{"formula": "bare Mo(110) vs. methylated amorphous SiO2 standing in for SiOCH, σ(Si-CH3) = 2.8 nm⁻², σ(OH) = 1.4 nm⁻²", "case": "initial uptake of bis(ethylcyclopentadienyl)ruthenium after the inhibitor butylphosphonic acid (100 Pa; a layer with a one-molecule gap in each cell wherever it stays, which leaves SiOCH with none), precursor at 10 Pa", "xc": "transition-state theory on optB88-vdW//r2SCAN+rVV10 (no better than guessing on published processes)", "remark": "r2SCAN+rVV10 missed its lab check on sticking probabilities; first steps on ideal surfaces, not a film's selectivity; one patch of a glass that a learned potential made; the slab may have a lower form; this approach missed its lab check on selectivity; uptake on Mo(110) may be too low; uptake on SiOCH may be too high", "orders of magnitude by which uptake on Mo(110) is faster than on SiOCH at 250 °C": -24.0}